formula  case  functional  remark  result
clean Cu(111) surface  reaction Al(iBu)3 → C12H26Al* + H* (by C-H scission; Al(iBu)3 = triisobutylaluminium) at a full inhibitor layer of aniline (bound by aniline → C6H6N* + ½ H2; 5.4 per nm²), 1.48 nm² cell, gas at 10 Pa  transition-state theory on r2SCAN+rVV10  not checked against measurements; a surface atom is drawn up, over an unknown barrier; an unconfirmed saddle; other bonds change too; with estimated vibrations  log10 of the back-reaction rate constant in s⁻¹ at 250 °C 6.1
Ge(100)-(2×1):H with one H per dimer atom  reaction Ge-H* + MoOCl4 → Ge-Cl* + MoHOCl3, 1.28 nm² cell, gas at 10 Pa  transition-state theory on rev-vdW-DF2//r2SCAN+rVV10  this method missed its lab check on sticking probabilities  log10 of the back-reaction rate constant in s⁻¹ at 250 °C 9.9; lg of the reactive collision probability at the surface at 250 °C -3.7
a-HfO$_{2}$ with an OH site density of 6.7 sites/nm²  reaction [C5H7O2]* + HfCpCl3 → Cl* + [C5H7O2]Hf(C5H5)Cl2* (HfCpCl3 = trichloro(cyclopentadienyl)hafnium) at a full inhibitor layer of acetylacetone (enol) (bound by Hacac + OH* → C5H7O2* + H2O; 3.3 per nm²), 1.19 nm² cell, gas at 10 Pa  transition-state theory on ωB97M-V//r2SCAN+rVV10  not checked against measurements; from a constrained structure, not a true saddle; in the adsorbed product the ligand only bridges to the surface; one patch of a glass that a learned potential made; the true top may be higher; with estimated vibrations  log10 of the back-reaction rate constant in s⁻¹ at 250 °C 3.0
clean Mo(110) surface  reaction MoF6 → MoF4* + F* + F* at a full inhibitor layer of aniline (bound by aniline → C6H6N* + ½ H2; 2.6 per nm²), 1.54 nm² cell, gas at 10 Pa  transition-state theory on r2SCAN+rVV10  not checked against measurements; each molecule is taken to wait as the bound ion; the inhibitors move aside, over an unknown barrier; with estimated vibrations  log10 of the back-reaction rate constant in s⁻¹ at 400 °C 2.8
W(110) with a (2×1) overlayer of 0.5 ML O in threefold hollow sites  reaction Ru(tmm)(CO)3 → Ru(tmm)(CO)2* + CO* (Ru(tmm)(CO)3 = tricarbonyl(trimethylenemethane)ruthenium), 1.13 nm² cell, gas at 10 Pa  transition-state theory on rev-vdW-DF2//r2SCAN+rVV10  this method missed its lab check on sticking probabilities; a lower path may exist; a lower, reacted state exists; the saddle may be that of another motion  log10 of the back-reaction rate constant in s⁻¹ at 250 °C 8.4
bare Rh(111)  reaction Ru(EtCp)2 → Ru(EtCp)* + EtCp* (Ru(EtCp)2 = bis(ethylcyclopentadienyl)ruthenium), 0.99 nm² cell, gas at 10 Pa  transition-state theory on rev-vdW-DF2//r2SCAN+rVV10  this method missed its lab check on sticking probabilities; a higher saddle may lie on the way; crowded by its periodic images; its electronic state is in doubt; r2SCAN+rVV10's magnetism here may be an artefact  log10 of the back-reaction rate constant in s⁻¹ at 250 °C 4.6; lg of the reactive collision probability at the surface at 250 °C 0.0
clean Ru(0001) surface  reaction TiI4 → TiI3* + I* at a full inhibitor layer of aniline (bound by aniline → C6H6N* + ½ H2; 1.9 per nm²), less one molecule per cell,, 1.57 nm² cell, gas at 10 Pa  transition-state theory on r2SCAN+rVV10  not checked against measurements; an unconfirmed saddle; other bonds change too; with estimated vibrations  log10 of the back-reaction rate constant in s⁻¹ at 400 °C 12.0; lg of the reactive collision probability at the surface at 400 °C 0.0
clean TiN(100) surface  reaction [C2H5S]* + Ru(tmm)(CO)3 → [C2H5S]Ru(tmm)(CO)2* + CO (Ru(tmm)(CO)3 = tricarbonyl(trimethylenemethane)ruthenium) at a full inhibitor layer of diethyl disulfide (bound by Et2S2 → 2 C2H5S*; 2.8 per nm²), 1.78 nm² cell, gas at 10 Pa  transition-state theory on optB88-vdW//r2SCAN+rVV10  not checked against measurements; a higher saddle may lie on the way; from a constrained structure, not a true saddle; other bonds change too; with estimated vibrations  log10 of the back-reaction rate constant in s⁻¹ at 250 °C 5.9
α-cristobalite SiO2(101) with 4.9 single silanols per nm²  reaction O-H* + HfCl4 → O-HfCl3* + HCl at a full inhibitor layer of (dimethylamino)trimethylsilane (bound by SiMe3(NMe2) + H* → SiC3H9* + C2H7N; 2.5 per nm²), 1.63 nm² cell, gas at 10 Pa  transition-state theory on optB88-vdW//r2SCAN+rVV10  not checked against measurements; from a constrained structure, not a true saddle; the true top may be higher; with estimated vibrations  log10 of the back-reaction rate constant in s⁻¹ at 250 °C 12.1
clean TiSi$_{2}$(001) with the C54 structure  reaction Hf(MeCp)2Me2 → Hf(MeCp)2Me* + Me* (Hf(MeCp)2Me2 = dimethylbis(methylcyclopentadienyl)hafnium), 1.57 nm² cell, gas at 10 Pa  transition-state theory on optB88-vdW//r2SCAN+rVV10  r2SCAN+rVV10 missed its lab check on sticking probabilities; its electronic state is in doubt; other bonds change too; the saddle may be that of another motion; the slab has a lower form  log10 of the back-reaction rate constant in s⁻¹ at 250 °C 4.6
disordered RuO2 layer on Ru(0001), with 3.8 OH per nm² (a model of ruthenium's native oxide), carrying the product of O-H* + MoF6 → O-MoF5* + HF  reaction MoF5* + H2 → MoHF4* + HF, 1.57 nm² cell, gas at 10 Pa  transition-state theory on r2SCAN+rVV10  not checked against measurements; one patch of a glass that a learned potential made; the precursor's own reaction is doubtful; the product isn't quite the equation's  log10 of the back-reaction rate constant in s⁻¹ at 250 °C 12.9
amorphous Si$_{3}$N$_{4}$, surface groups: 4.3 NH$_{2}$/nm² + 4.3 NH/nm²  reaction [C2H5S2]* + Ru(tmm)(CO)3 → [C2H5S2]Ru(tmm)(CO)2* + CO (Ru(tmm)(CO)3 = tricarbonyl(trimethylenemethane)ruthenium) at a full inhibitor layer of 1,2-ethanedithiol (bound by ethanedithiol + NH2* → C2H5S2* + NH3; 3.4 per nm²), 1.16 nm² cell, gas at 10 Pa  transition-state theory on ωB97M-V//r2SCAN+rVV10  not checked against measurements; an unconfirmed saddle; its edge-sharing tetrahedra may be unusually reactive; one patch of a glass that a learned potential made; the reference layer relaxed to a lower form; the slab has a lower form; with estimated vibrations  log10 of the back-reaction rate constant in s⁻¹ at 250 °C 1.9; lg of the reactive collision probability at the surface at 250 °C -14.5